Calculated properties

compound; symmetry; theory; remark; result
CsDyVBr6; P312; r2SCAN+U+rVV10 shifted to the HSE06 gap; 4f levels left out; "onset of direct absorption at 1 per μm 4.25 eV; theoretical onset above band gap 0.16 eV; onset of direct absorption at 10 per μm 5.95 eV; direct absorption at 589 nm 0.00 per μm; efficiency of an ideal solar cell 0.5 μm thick by direct absorption 0.0 %"
Mg4NF5; C2/m, #12; r2SCAN meta-GGA; -; "shear modulus 35.5 GPa; Young's modulus 91.3 GPa; Poisson ratio 0.28; density 3.05 g/cm³; hydrostatic bulk modulus 64.2 GPa; universal anisotropy index 5.6"
Ti8CuAg3; P4/mmm; r2SCAN meta-GGA; -; energy of formation -0.06 eV per atom
Ga3Fe4Ti; Pmmm, #47; r2SCAN meta-GGA; -; "states at the Fermi level per eV per atom of its element (Ti 3d) 0.65; states at the Fermi level per eV per atom of its element (Fe 3d) 0.54; states at the Fermi level per eV per atom of its element (Ga 4s) 0.037; states at the Fermi level per eV per atom of its element (Ga 4p) 0.16"
Y6SbSe5; C2/m, #12; r2SCAN+rVV10; -; resistivity times mean free path along worst axis 20.8 ×10⁻¹⁶ Ω m²
Cs4P2Se9; C2/c; r2SCAN+rVV10 shifted to the HSE06 gap; -; "refractive index at long wavelengths 2.22; electronic permittivity 4.92; refractive index at 589 nm 2.41; birefringence at long wavelengths 0.222; birefringence at 589 nm 0.324; onset of direct absorption at 1 per μm 2.56 eV"
YCeLi2Te4; P2/m, #10; r2SCAN+rVV10; -; "electron density of states mass 0.79 m_e; effective density of conduction states at 300 K 1.8e+19 per cm³; distance to the next conduction band of its spin 0.02 eV; hole density of states mass 28 m_e; effective density of valence states at 300 K 3.6e+21 per cm³; distance to the next valence band of its spin 0.64 eV"
SnMn5Cl12; C2/m, #12; r2SCAN+U+rVV10; -; volume 23.9 Å³ per atom
Nb3Au; P4/mmm; r2SCAN meta-GGA; -; "colour CIELAB (L*) 81; colour CIELAB (a*) -2; colour CIELAB (b*) 2; colour CIELAB (C*) 3"
Sn3Ni5; C2/c, #15; r2SCAN meta-GGA; -; states at Fermi level with spin-orbit coupling 0.61 per eV per atom
A15 Nb3Pb; Pm-3n; r2SCAN meta-GGA; -; "electrons per atom (filled shells, Nb 4d) 4.3; band centre from the Fermi level (filled shells, Nb 4d) -1.68 eV; electrons per atom (filled shells, Pb 6s) 1.3; band centre from the Fermi level (filled shells, Pb 6s) -9.62 eV; electrons per atom (filled shells, Pb 6p) 2.8; band centre from the Fermi level (filled shells, Pb 6p) -3.13 eV"
SnCoEr; Pnma, #62; r2SCAN meta-GGA; -; mean spins with what they induce (Co) 1.29 μB